Computed values

Calculations on Hf1 S1 Se3 Zr1 in P3m1, No. 156 with HSE yield a theoretical Eg^dir of 1.702 eV.